InGa3S4 (P3m1, #156), substitutional Te on the S site (TeS) (site 2 of 4), sublattice concentration 1/16 by PET-OMat-S+D3(BJ) (machine-learned potential) -> substitution energy 1.00 eV
Zr4C3N (Pm-3m, #221) by MACE-MPA-0 (machine-learned potential) -> ΔEf -1.13 eV per atom
FeScO3 (R32, #155), neutral vacant Sc site (VSc), supercell size: 40 atoms, reference: pure elements by PBEsol (remark: doubtful) -> defect formation enthalpy ΔHf 8.21 eV
Sc4Y2O9 (R3, #146), substitutional N on the O site (NO) (site 3 of 5), with 5.56% nitrogen by PBEsol -> total spin magnetic moment of the cell 1 Bohr magnetons, maximum atom-resolved spin moment 0.585 Bohr magnetons
TiGeO4 (Cmmm, #65), (0 1 0) surface, thickness t = 12.9 Å by revPBE (remark: doubtful: it includes the strain energy of another functional's geometry) -> surface formation energy 0.53 J/m2
LiAuAsCl (Pmmn, #59), (0 1 0) surface, thickness t = 7.1 Å by PBE (remark: doubtful) -> average DOS within approximately ±0.2 eV of the Fermi level 0.287 states/eV per atom
Si2GeSn (Pmm2, #25), neutral vacant Sn site (VSn), +2% equibiaxial strain parallel to (001) ({001} of the underlying tetragonal lattice), 32-atom simulation cell, pure elements as reservoirs by LDA -> defect formation enthalpy ΔHf 2.86 eV
Hf2ZrTiN4 (P2/m, #10), neutral Hf-on-Zr antisite (HfZr), 32 atoms per supercell by PBEsol -> average DOS within approximately ±0.4 eV of the Fermi level 0.376 states/eV per atom
K2PtC2 (P-3m1, #164), (11-20) surface, thickness t = 5.1 Å by r2SCAN -> surface formation energy 0.34 J/m2
K2Mg2SbAs (C2/c, #15), substitutional Se on the As site (SeAs), sublattice concentration 1/4 by r2SCAN (remark: doubtful) -> substitution energy 0.20 eV
TiGeSi (F222), (110) surface, 4.2 Å film by PBEsol -> surface formation energy 1.94 J/m2
NbWReS6 (Cm, #8) by MACE-MPA-0+D3(BJ) (machine-learned potential) -> bulk modulus B 58 GPa
rock-salt SnSb (Fm-3m), (001) surface, 12.4 Å film by PET-OMat-S (machine-learned potential) -> surface formation energy 0.17 J/m2
chalcopyrite MgSiN2 (I-42d), (110) surface, 8.1 Å film by PBEsol -> surface formation energy 2.20 J/m2
RuCo2Ni2 (R-3m, #166) by PBE (remark: doubtful) -> ΔEf 0.10 eV per atom
Cd3HgZn2Se6 (P3m1, #156), neutral vacant Se site (VSe) (site 3 of 6), supercell size: 36 atoms, reference: pure elements by PBE (remark: doubtful) -> defect formation enthalpy ΔHf 1.67 eV
GeBi2Te4 (R3m) by r2SCAN+SOC (remark: doubtful: it includes the strain energy of another functional's geometry) -> ΔEf -0.12 eV per atom; vs experiment: GeBi2Te4 (R-3m): formation enthalpy -149.8 kJ/mol (298 K, EMF)
HfVO4 (P2_1, #4), (0 0 1) surface, thickness t = 5.0 Å by HSE06 -> maximum atom-resolved spin moment 0.832 Bohr magnetons
SiGe2N4 (P1, #1), substitutional Al on the Ge site (AlGe) (site 6 of 8), sublattice concentration 1/8 by PBEsol (remark: doubtful: the moment doesn't fit the electron count, so bands are partly filled on this k-mesh) -> total spin magnetic moment of the cell 0.500 Bohr magnetons, maximum atom-resolved spin moment 0.058 Bohr magnetons
α-cristobalite-like CO2, (0 0 1) surface, thickness t = 4.2 Å by r2SCAN (remark: doubtful: it includes the strain energy of another functional's geometry) -> surface formation energy -0.41 J/m2
InGaS2 (Pmn2_1, #31) by PBEsol -> density 4.839 g/cc, average nearest-neighbor distance 2.382 angstrom, cell parameter a 3.770 angstrom, lattice parameter b 4.466 angstrom, c-axis length 10.14 angstrom, average distance from In to its 4 nearest neighbors 2.571 angstrom
Hg2SSe (P-4m2, #115), neutral Se-on-S antisite (SeS), 32 atoms per supercell by LDA -> theoretical HOMO-LUMO gap 0.000 eV
YC2 (Immm, #71), substitutional Hf on the Y site (HfY), 1-in-8 doping, with +1% equibiaxial strain parallel to (100) by PBE -> cell parameter a 3.589 angstrom, lattice parameter b 3.714 angstrom, c-axis length 6.253 angstrom, average distance from the dopant site to its 10 nearest neighbors 2.530 angstrom, change in cell volume per atom -1.817 %
TaTi2Si3C6 (P3m1, #156), substitutional Bi on the Ti site (BiTi) (site 2 of 2), sublattice concentration 1/6 by PBEsol (remark: doubtful: the average over energy may be far from the value at the Fermi level itself, and can even change the other way) -> average DOS within approximately ±0.4 eV of the Fermi level 0.205 states/eV per atom